Calculated properties

reaction Co(tmeda)Cl2* → Co(tmeda)Cl* + Cl* on Si-terminated CoSi2(111), tmeda: tetramethylethylenediamine; optB88-vdW//rev-vdW-DF2 (remark: this method puts whole depositions too far uphill); reaction energy relative to isolated adsorbed species, without coadsorbate interactions: -0.38 eV
α-cristobalite SiO2(101) surface with 4.9 single silanol groups per nm², O atom (in C4H12NO3Si; bonded to 2 O) of the adsorbed product of the step O-SiMe2(NMe2)* + O3 → O-SiMe(NMe2)(OOOMe)* (earlier: SiMe2(NMe2)2 binds at O-H and loses NMe2 as HNMe2), coverage 0.61 per nm²; r2SCAN on r2SCAN+rVV10 geometries (remark: the product may have lower forms); Q_Bader of O (ground state): -0.07 e
aqueous conversion of [Ti(C6H6O7)(OH)(H2O)2]⁺ (octahedral, singlet, ligand bound by 1 alcohol O and 2 carboxyl O, protonated at carboxyl O ×2) to [Ti(C6H7O7)(OH)2(H2O)2]⁺ (octahedral, singlet, ligand bound by 1 alcohol OH and 1 carboxyl O, protonated at carboxyl O ×2 and coordinated alcohol O), balanced by liquid water; ligand, in any protonation state: citrate; ωB97M-V/SMD//B3LYP-D4 with 12 explicit outer waters and a learned potential's vibrations (remark: not checked against measurements; unsure by about 10 kJ/mol); standard Gibbs free energy change at 25 °C: 34.0 kJ mol⁻¹
all-amorphous Al2O3-on-InGa3Zn2O8 stack, N on O's site with added H (charge +4; spin moment 2 μB; 0.4 Å into the amorphous InGa3Zn2O8 from the interface; nearest its centre are O at 1.3 Å, Al at 1.9 Å and O at 1.9 Å) in a stack; PBEsol on HSE06 geometries (remark: atoms' shifts narrowly missed their lab check; one small model of the interface; includes a wider rearrangement of the stack; an unsure alignment); initial-state O 1s BE with the defect minus that without it, for one atom 1.3 Å from the defect center: -0.03 eV; initial-state Al 2p BE with the defect minus that without it, for one atom 1.9 Å from the defect center: 0.15 eV; initial-state O 1s BE with the defect minus that without it, for one atom 1.9 Å from the defect center: 2.90 eV; initial-state Al 2p BE with the defect minus that without it, for one atom 2.3 Å from the defect center: 0.44 eV; initial-state O 1s BE with the defect minus that without it, for one atom 2.4 Å from the defect center: 0.81 eV; initial-state Zn 2p BE with the defect minus that without it, for one atom 2.6 Å from the defect center: 1.06 eV
amorphous In-Zn-O with In:Zn = 2:1, O atom (neighbours In at 2.11 Å (which has 5 O), In at 2.14 Å (5 O), In at 2.16 Å (6 O), Zn at 2.39 Å (5 O)), defect-free, quenched sample 7, 1 eV broadening, energy scale calibrated to ZnO's measured peak; r2SCAN with half a core hole (remark: such values missed their lab check; a learned potential made the glass); oxygen K-edge XAS onset (0.25 Mb cross-section threshold): 531.17 eV; intensity-weighted mean energy of the O K-edge absorption (528–548 eV): 538.49 eV; 1st peak energy in O K-XANES (of 3 peaks): 533.2 eV; hν at the 2nd of 3 O K-edge absorption maxima: 537.2 eV; position of the 3rd of 3 oxygen K-edge X-ray absorption peaks: 540.3 eV
bare (111)-oriented silver surface, ordered monolayer of the alkyne C14H26 (R-C≡CH → RCC* + ½ H2, R = dodecyl), 3.97 molecules per nm², 2 per cell; r2SCAN+rVV10 on rev-vdW-DF2 geometries (remark: not checked against measurements); ΔE_rxn per molecule (vs uncoated surface + gas, negative if favourable): -1.17 eV; WF of the uncoated surface: 4.55 eV
Ge–Ge bond-breaking reaction of N(CH3)4⁺/OH⁻ with GeH2(OH)-GeH3, a cluster model for germanium, in water, 3 further explicit waters, etchant at 1 mol/L, its parts already together, associative path; ωB97M-V/SMD//B3LYP-D4 (remark: this method missed its lab check; ωB97M-V's barriers for Ge and SiGe are far above those from measured etch rates); effective activation Gibbs energy at 25 °C (maximum rise above the lowest preceding minimum, reactants included): 69.6 kJ mol⁻¹; log10 of the Eyring rate constant per bond (s⁻¹) at 25 °C and 1 M preassociated etchant: 0.6
OH/H-terminated Si0.5Ge0.5(100), OH on the dimer Si and H on the dimer Ge, alternating sides along the row, reaction O-H* + Si2Cl6 → O-Si(SiCl3)Cl2* + HCl (first ligand exchange; SiCl3 = trichlorosilyl), 1.22 nm² cell; rev-vdW-DF2//r2SCAN+rVV10 (remark: not checked against measurements; one random arrangement of the alloy); energy of adsorption before reaction, with negative values for bound states: -0.50 eV; reaction energy with both reactants and products at infinite separation: -0.58 eV; reaction energy ΔE, separated reactants → separated products, at the most favorable site found: -0.66 eV; energy change from separated reactants to products still adsorbed on the surface: -0.80 eV; desorption energy of the gaseous product: 0.22 eV
dissociation of adsorbed CH3CH2OH into adsorbed CH3CH2O and H on CO-precovered Mo(110) (10.7 CO per nm²), 1.12 nm² cell; RPBE//rev-vdW-DF2 (remark: any barrier to entering the layer is left out); energy of the activated complex relative to the reactant in the gas phase: 1.67 eV
MgZnO2 (Pmc21) with F on 6.25% of the O sites (2.6×10²¹ cm⁻³), ordered alloy, periodic array of neutral dopants, site beside 2 Mg and 2 Zn, at the undoped r2SCAN lattice, site symmetry m, no spin-orbit coupling; LAK on r2SCAN geometries (remark: not checked against measurements; another form is close in energy, and other methods may prefer it); valence-band shift ΔE_v relative to the undoped crystal, aligned at the host cores: -0.116 eV; spectral weight retained by the valence band edge: 86 %; F character at the top of the valence band: 0.1 %; change in CBM energy due to doping, with the host atom cores as reference: -0.228 eV; conduction-band-edge spectral weight after doping: 97 %; fraction of the conduction band edge state on fluorine: 2.1 %
the aqueous equilibrium [Hg(C2HO4)(H2O)5]⁺ ⇌ [Hg(C2O4)(H2O)3] + 2 H2O + H⁺, ligand, in any protonation state: oxalate; ωB97M-V/SMD//B3LYP-D4 with 12 explicit outer waters (remark: this method missed its lab check; the method's mean absolute error on like measurements is 1.6 log units); pK_a at 25 °C: -0.4; standard reaction free energy ΔG° at 25 °C: -2.4 kJ mol⁻¹
zircon-type HfSiO4, V_Hf–Ti_Hf complex, charge -1, spin 1/2, about C1 symmetry, nucleus: Si with 4 O at 1.63 Å, 3.41 Å from the atom with the most spin; HSE (remark: this charge is never the stable one; the isotropic part lacks core polarization); Si-29 contact hyperfine constant: 1.26 MHz; silicon-29 dipolar hyperfine coupling constant (A∥ − A_iso)/2: -0.39 MHz
polar orthorhombic (Pca21) ZrO2 with Al on 6.25% of the cation sites and compensating vacancies on 1.56% of the O sites, with the dopants filling adjacent cation planes in turn, normal to the polar phase's b axis, stress-free, Zr30Al2O63 cell, uniform polarization reversal through the tetragonal structure; HSE06 on r2SCAN+rVV10 geometries; calculated E_gap (at the transition state): 5.42 eV
amorphous In-Ga-Zn-O (In:Ga:Zn = 3:1:1), In atom (bonded to 5 O; 3.04 Å from the defect) at an O vacancy holding two H (charge 0; as two H on metals; the missing O was bonded to 3 In and 1 Zn; nearest metals In at 2.1 Å, In at 2.1 Å, Zn at 2.3 Å, In at 2.5 Å and Zn at 2.9 Å); r²SCAN (remark: such values missed their lab check, which had only other elements; a learned potential made the glass); ¹¹⁵In quadrupolar coupling constant C_Q: -157 MHz; η_Q: 0.47
O vacancy–Cl complex in the interface region of SiO2 on Si(001), model no. 2, 0.8 Å into the Si from interface 1; r²SCAN (remark: one site in one model; shallow levels aren't counted; the passivant doesn't stay bonded at the defect); most stable defect charge state with the Fermi energy at the top of the silicon valence band: 1 e; q(E_F = E_C), Si: -1 e
o-HfO2 in Pca21, Sc_Hf–Mg_Hf complex, charge 0, spin 1/2, about C1 symmetry, nucleus: Mg with 7 O at 1.98 to 2.43 Å, part of the defect, 2.43 Å from the atom with the most spin; PBEsol on HSE06 geometries (remark: a lower, rearranged state exists; the electron may be partly the host's own; the isotropic part lacks core polarization); isotropic hyperfine constant a(²⁵Mg): 0.87 MHz; axial component b of the ²⁵Mg hyperfine tensor (A_∥ = A_iso + 2b): -0.18 MHz